Computed values

formula, space group, functional, result
MnNi2Be2, I4mm, r2SCAN, density 6.48 g cm⁻³; cohesive energy E_c 4.34 eV per atom; D(E_F) 0.504 per eV per atom
ZrNb2B2, P4/mbm, r2SCAN, E_f -0.57 eV per atom
RbScO2, P-6m2, HSE06, theoretical direct band gap 4.68 eV; density 4.65 g cm⁻³
LuMnAsSe, Pmmn, r2SCAN, cell volume per atom 21.9 Å³ per atom
Rb2HgMnCl6, Fm-3m, r²SCAN+U, net magnetic moment μ 0.00 Bohr magnetons per atom
Cs2CrPS5, P21, r²SCAN+rVV10, cell volume per atom 29.9 Å³ per atom
Hf3InN, Pm-3m, r2SCAN, cell volume per atom 17.6 Å³ per atom
ZnCoSnSe4, I-42m, r2SCAN, density 5.26 g cm⁻³; energy relative to competing phases 26 meV atom⁻¹; cohesive energy E_c 3.29 eV per atom